Simulation summary

[PET-MAD-S 1.6 (machine-learned potential)] Li2Ca4ZnCd (R-3m), -1.5% biaxial strain in the (0001) plane: elastic strain energy = 1.947 meV atom⁻¹, average in-plane stress (tensile positive) = -0.871 GPa
[PBE] Na₂In₂S₃ (C2/m, #12): harmonic mean of the directional hole effective masses = 0.614 mₑ
[LDA] GaAlN₂ (Cm, #8): volume = 10.6 A^3/atom
[PBEsol] CuSn₃ (P6₃/mmc, #194): average DOS within approximately ±0.2 eV of the Fermi level = 0.575 states/eV per atom
[GFN1-xTB (tight binding)] silver chloride (P6₃mc, #186): energy relative to the rock-salt phase = -41.15 meV atom⁻¹
[PBE] LiMg2Zn (Fm-3m): calculated density = 2.768 g/cm³, mean nearest-neighbor separation = 2.867 Å, unit-cell edge length a = 6.621 Å, mean Zn-site bond distance (CN = 8) = 2.867 Å
[r²SCAN] TiCrAlC (P3m1, #156): average DOS within approximately ±0.4 eV of the Fermi level = 0.596 states/eV per atom
[PW91] Hf3ZrCN3 (Pmm2), -3% biaxial strain in the (001) plane: average DOS within approximately ±0.2 eV of the Fermi level = 0.263 states/eV per atom